| crystal | system | theory | remark | dTS(Si–O) of the bond formed in the reaction [Å] | dTS(H–O) of the bond formed in the reaction [Å] | dTS(O–H) of the bond cleaved in the reaction [Å] | dTS(Si–O) of the bond cleaved in the reaction [Å] | minimum possible magnitude of the transition state's imaginary frequency [cm-1] | ZPE correction to the transition-state energy, relative to the separated reactants [eV] |
|---|---|---|---|---|---|---|---|---|---|
| a-SiO2 with a surface OH coverage of 4.1 per nm² | reaction C3H9Si* + H2O → C3H10OSi + H* at a full inhibitor layer of (dimethylamino)trimethylsilane (bound by SiMe3(NMe2) + H* → SiC3H9* + C2H7N; 2.8 per nm²), surface cell area 1.45 nm² | r2SCAN+rVV10 | one patch of a glass that a learned potential made; the slab has a lower form | 1.89 | 1.51 | 1.02 | 2.03 | 215 | 0.07 |